1. Sr-deficient perovskite SrZrO3 with 1 Sr-site vacancy and 2 Sr-site Y per 8 f.u., lowest arrangement found, stress-free, space group Pm, pseudocubic axes a ≤ b ≤ c: LDA (remark: the same calculation in r2SCAN+rVV10 missed its lab check) polar soft-mode frequency ωSM along a 87 1/cm, ω_soft (E ∥ b) 120 1/cm, frequency of the c-polarised soft phonon 241 1/cm, ratio of the soft-mode dielectric strength to the ionic permittivity along a 0.21, b-axis soft-mode contribution normalized to the b-axis ionic dielectric constant 0.11, soft-mode dielectric strength normalised to the sum over all polar phonons (E ∥ c) 0.13
2. bare Re(0001), ordered monolayer of the amine C18H39N (R-NH2 → RNH2*, R = octadecyl), 5.08 molecules per nm², 1 per cell: rev-vdW-DF2 no. of gauche bonds in tails 0 per cell, mean molecule–substrate bond count 1 per molecule, adsorbate–surface N–Re bond length 2.32 angstrom
3. O4 Si1 Zr1 (space group I4_1/amd), Ti_i: HSE06 (remark: a lower state may be missing; this method missed its lab check) maximum stable charge state 4 e
4. aqueous [Hf(C6H4O2)2(OH)2]²⁻, distorted octahedral, singlet, ligand bound by 4 phenolic O; ligand, in any protonation state: catecholate: ωB97M-V/SMD//B3LYP-D4 with no outer waters lowest Wiberg bond order from Hf to the ligand's phenolic O 0.52, highest Wiberg bond order from Hf to the ligand's phenolic O 0.55, WBO(Hf–OH) 0.74
5. amorphous indium gallium oxide with an atomic In:Ga ratio of 2:1, O atom (bonded to 1 In and 2 Ga at 1.86 to 2.17 Å), defect-free, quenched sample 8: r²SCAN with semicore states (remark: such values missed their lab check; a learned potential made the glass; the sign means little, as η is near 1) ¹⁷O NMR quadrupolar coupling parameter C_Q -4.91 MHz
6. single W adatom on the Ta(110) surface whose outermost layer is one-quarter Ge: r²SCAN+rVV10 (remark: this method missed its lab check on metal adatoms; the clean slab's structure differs between functionals; the added element's arrangement is assumed; one such structure, met by chance) adsorption energy referenced to the free atom, for the incorporated or reconstructed state -6.876 eV
7. Si(111)–SiO2 interface, Si atom (bonded to 4 Si at 2.38 to 2.48 Å; 1.4 Å from the defect's centre; 0.4 Å into the Si from the interface) at an O vacancy (charge 0; 1.0 Å into the amorphous SiO2 from the interface) in a stack: HSE06 ΔSCF (remark: atoms' shifts narrowly missed their lab check; one small model of the interface; the frozen core made Si's shifts 12% too large in test molecules) BE(Si 2p) − mean BE(Si 2p inside defect-free Si) 0.32 eV
8. amorphous indium gallium zinc oxide with an atomic ratio of In:Ga:Zn = 2:1:2, nearest metal to an H on metal at interstitial H (charge -1): HSE06 ΔSCF on r²SCAN geometries (remark: not checked against measurements; a learned potential made the glass; without the cell's charged background, about 0.2 eV higher per unit of positive charge; some sites include a lasting rearrangement of the glass; most sites probably have a lower form) mean Ga 2p core-level binding-energy shift over 5 Ga sites (relative to the Ga mean in the defect-free film) -0.09 eV, minimum Ga 2p core-level binding-energy shift over 5 Ga sites (relative to the Ga mean in the defect-free film) -0.40 eV, highest Ga 2p core-level shift among 5 Ga sites, relative to the mean Ga 2p binding energy of the defect-free film 0.08 eV, mean Zn 2p core-level binding-energy shift over 16 Zn sites (relative to the Zn mean in the defect-free film) -0.10 eV, minimum Zn 2p core-level binding-energy shift over 16 Zn sites (relative to the Zn mean in the defect-free film) -0.78 eV, highest Zn 2p core-level shift among 16 Zn sites, relative to the mean Zn 2p binding energy of the defect-free film 0.34 eV
9. α-cristobalite SiO2(101) bearing 4.9 single silanol groups per nm², one impact of a neutral 50 eV Ar atom, incident along the normal, aimed at a point 0.1 Å from the highest Si atom, on a line that passes 0.87 Å from O at the top and 1.68 Å from H 0.1 Å above the top, slab at 0 K, at the moment of the greatest force on the projectile: r²SCAN+rVV10 on r²SCAN geometries (remark: not checked against measurements; one trajectory, not a mean) potential energy V (zero for the slab at rest with the projectile far away) 16.31 eV
10. Ge1 Ni1 (space group Pnma), MnP-type structure, axes b < a < c, in tension along [001], other stresses relaxed: r2SCAN separation of the neighboring nickel atoms pulled apart most under tensile loading to 0% strain 2.817 angstrom, separation of the neighboring nickel atoms pulled apart most under tensile loading to 1% strain 2.845 angstrom, separation of the neighboring nickel atoms pulled apart most under tensile loading to 2.5% strain 2.881 angstrom, separation of the neighboring nickel atoms pulled apart most under tensile loading to 5% strain 2.950 angstrom, separation of the neighboring nickel atoms pulled apart most under tensile loading to 6.2% strain 3.003 angstrom, separation of the neighboring nickel atoms pulled apart most under tensile loading to 6.9% strain 3.036 angstrom
11. baddeleyite (ZrO2), Nb_Zr–C_O complex, charge 0, spin 1/2, on the O site with 4 Zr at a mean 2.21 Å, about C1 symmetry: HSE06 (remark: this charge is never the stable one) net unpaired spin on all carbon atoms combined 0.70 electrons, net unpaired spin on all niobium atoms combined -0.01 electrons, net unpaired spin on all oxygen atoms combined 0.21 electrons, net unpaired spin on all zirconium atoms combined 0.11 electrons
12. vapor-phase conversion of CuCl into CuHBrCl via HBr oxidative addition: CCSD(T)//ωB97X-D3(BJ) (remark: the same calculation in ωB97M-V missed its lab check on activation energies; its basis overbinds saddles with such heavy atoms, so the barrier is probably too low) ΔH‡ (298 K, triplet path, vs. separated reactants) 236.8 kJ/mol